GGA-PBEsol predicts that Co2NiCu3Al6 (Cm) (remark: doubtful) has a largest spin moment on one atom of 0.158 μB.
HSE gives Se substituting for C in Nb2AlC MAX phase (P63/mmc) (1 in 8) a substitution energy of 3.97 eV.
GGA-PBEsol predicts that In substituting for Ir in Ba4IrO6 (R-3c) (1 in 4) has a substitution energy of -1.80 eV.
DFT-LDA gives VSe (Cmcm, orthorhombic) a theoretical widest gap near the Fermi level of 0.200 eV and a theoretical gap between filled and empty levels of 0.200 eV.
GGA-PBEsol gives the (110) GaNi<sub>2</sub>Si surface (P4/mmm, tetragonal) (3.9 Å thick film) a surface energy of 1.28 J/m².
HSE gives the (010) surface of CdHg2S2Se (Cmc21) (10.9 Å film) an electron affinity of 4.63 eV.
DFT-LDA gives CuMn2Sn2 (P2/c) a density of states within about 0.4 eV of the Fermi level of 0.662 states/eV per atom, a spin polarisation near the Fermi level of -25.23 % and a largest spin moment on one atom of 3.275 μB.
GGA-PBEsol predicts that Pt<sub>3</sub>LaB (P4mm, tetragonal) has a density of states within about 0.4 eV of the Fermi level of 0.180 states/eV per atom, a shear modulus (Hill average) of 66.73 GPa, a Young's modulus (Hill average) of 178.9 GPa, an elastic constant C11 of 261.9 GPa, an elastic constant C12 of 158.6 GPa and an elastic constant C13 of 141.6 GPa.
r2SCAN+rVV10 predicts that an Al atom occupying a Zn lattice site in ZnMg<sub>2</sub>BN<sub>3</sub> (P6<sub>3</sub>/mmc, hexagonal) (substitution level 1/6) has a substitution energy of -0.54 eV.
r2SCAN+rVV10 predicts that the (010) Cu<sub>3</sub>Ba<sub>2</sub>O<sub>5</sub> surface (Immm, orthorhombic) (7.9 Å thick film) has a density of states within about 0.2 eV of the Fermi level of 0.451 states/eV per atom.
GGA-PBEsol predicts that the (11-20) K<sub>3</sub>Cl<sub>2</sub>I surface (P-3m1, trigonal) (6.9 Å thick film) has a surface energy of 0.23 J/m².
GGA-PBEsol gives CoFePtNi (P2/m) a volume of 12.0 Å³ per atom.
mBEEF gives Ag6InSn (P-6m2) (remark: doubtful) a density of states within about 0.4 eV of the Fermi level of 0.252 states/eV per atom.
vdW-DF-C09 predicts that the (100) ZnCu<sub>3</sub>Pt surface (C2/m, monoclinic) (8.2 Å thick film) has a surface energy of 2.17 J/m².
HSE gives a neutral Ti-on-Co antisite in Ti2CrCo (P4/mmm) (32-atom cell, from the pure elements) (remark: doubtful: it includes the strain energy of another functional's geometry) a defect formation energy of 1.28 eV.
r²SCAN gives a Ti atom occupying a Zr lattice site in GaCu<sub>2</sub>Zr (P6<sub>3</sub>/mmc, hexagonal) (substitution level 1/8) a lattice constant a of 4.156 Å, a lattice constant c of 8.003 Å, a mean distance from the doped site to its 8 nearest neighbours of 2.663 Å and a change in volume per atom of -1.041 %.
rVV10 gives a two-dimensional (2D) nanosheet of ordered PtS<sub>0.5</sub>Se<sub>1.5</sub> (P2<sub>1</sub>/m, monoclinic) (1 layer thick) a cleavage energy of 0.50 J/m².
GGA-PBEsol predicts that a neutral Fr monovacancy in Fr<sub>2</sub>SiCl<sub>6</sub> (Fm-3m, cubic) (36-atom host supercell, chemical potentials taken from the elemental phases) has a defect formation energy of 5.27 eV.
r²SCAN predicts that ordered GaP<sub>0.125</sub>As<sub>0.875</sub> (P2, monoclinic) has a theoretical widest gap near the Fermi level of 1.119 eV and a theoretical gap between filled and empty levels of 1.119 eV.
HISS gives the (010) Sn<sub>2</sub>Pt surface (P2<sub>1</sub>/c, monoclinic) (13.1 Å thick film) a density of states within about 0.2 eV of the Fermi level of 0.308 states/eV per atom.
HSE gives a Mo atom occupying a Mg lattice site in β-NaFeO2-type MgSiN<sub>2</sub> (substitution level 1/8) a lattice constant a of 5.242 Å, a lattice constant b of 6.557 Å, a lattice constant c of 4.954 Å, a mean distance from the doped site to its 4 nearest neighbours of 2.202 Å and a change in volume per atom of 0.687 %.
HSEsol gives the (010) Ga<sub>5</sub>NPAs<sub>3</sub> surface (Cm, monoclinic) (5.7 Å thick film) an ionization potential of 5.80 eV.
r2SCAN+D4 predicts that a neutral Al vacancy (site 2 of 2) in Lu3AlO6 (R-3) (40-atom cell, from the pure elements) has a defect formation energy of 13.21 eV.
r2SCAN+rVV10 gives BaNi2Ge (R-3m) a density of states within about 0.4 eV of the Fermi level of 0.653 states/eV per atom.